DFT results

We ran DD-RSH-CAM on K_{B} in zinc-blende boron monophosphide (F-43m, #216) and found that its shortest K–P bond length, q = +1 is 2.37 Å, its off-center distance of the K dopant, charge state +1 is 0.88 Å, its shortest K–P bond length, q = 0 is 2.36 Å and its off-center distance of the K dopant, charge state 0 is 0.91 Å.